First-principles data

At the r2SCAN+D3(BJ)-ATM level, a neutral germanium-site vacancy (V_Ge) in ordered Sn0.5Ge2Si0.5N4 (space group I-4) (supercell size: 28 atoms, reference: pure elements) shows an E_form of 7.9 eV.

According to HSE06, BeCN2(100) surface (space group I-4m2) (5.9 Å thick) has an ionization potential of 6.8 eV.

At the r2SCAN+SOC level, CsCuF3(100) surface (space group I4/mcm) (12.9 Å thick) shows a workfunction of 5.7 eV.

According to HSE06, Zr3Ti2TaN6 (space group C2/m) has a theoretical band gap of 0.0 eV.

At the SevenNet-0 (machine-learned potential) level, MnIrCoAl (space group F-43m) shows a longitudinal wave speed cL in a polycrystal of 4.903 km/s, a S-wave velocity of the polycrystalline material of 1.875 km/s and a Debye temperature from elastic wave velocities of 269.1 K.

At the rev-vdW-DF2 level, Bi substituting for Te (site 5 of 6) in WMo3S2Te6 (space group P3m1) (1 in 18) shows a lattice parameter a of 3.449 Å, a length of lattice vector c of 27.12 Å, an average of the 3 shortest interatomic distances from the doping site of 2.887 Å and a ΔV/V (per-atom volumes) of 0.168 %.

According to HSE06, the (100) surface of BaAg2Al2 (space group P4/nmm) (6.9 Å film) has a theoretical band gap of 0.0 eV.

At the MACE-MPA-0+D3(BJ) (machine-learned potential) level, the (11-20) surface of MgCd2HgTe4 (space group P3m1) (4.6 Å film) shows an E_surf of 0.3 J/m².

At the r2SCAN level, a tantalum-for-cobalt substitution (Ta_Co) in beta-CoAl (on 1 of 16 sublattice sites) (remark: doubtful) shows an average DOS within approximately ±0.4 eV of the Fermi level of 0.397 states/eV per atom, a spin polarization ratio near the Fermi energy of 42.49 %, a total magnetic moment per cell of 5.938 μB and a highest spin moment of any atom of 0.870 μB.

According to PET-OMat-S (machine-learned potential), RhZnSb (space group F-43m) has a B0 of 110 GPa.

At the HSE06 level, an antimony-for-aluminum substitution (Sb_Al) (site 1 of 2) in D022 NbAl3 (on 1 of 27 sublattice sites) shows an energy of substitution of 2.3 eV.

According to r2SCAN, Co2NiAl3 (space group P3m1) has a magnetization M of 0.5 Bohr magnetons per atom.

At the r2SCAN level, a sheet of MgBi2Te4 shows a CBM depth below vacuum of 4.0 eV.

At the r2SCAN+SOC level, a neutral selenium-site vacancy (V_Se) (next to 3 Cu and 1 Pd) in PdCu2Se4 (space group Imma) (supercell size: 28 atoms, reference: pure elements) (remark: doubtful: it includes the strain energy of another functional's geometry) shows an E_form of 0.8 eV.

According to mBEEF, Mn2As(110) surface (space group F-43m) (5.8 Å thick) (remark: doubtful) has a workfunction of 4.4 eV.

At the B1WC level, phosphorus on a lattice site (P_C) (site 1 of 2) in C (space group R-3m) (on 1 of 64 sublattice sites) (remark: doubtful) shows a theoretical max. energy gap near EF of 0.486 eV and a theoretical highest occupied to lowest unoccupied eigenvalue gap of 0.486 eV. When undoped C (diamond, Fd-3m) is measured, the band gap is 5.48 eV (298 K).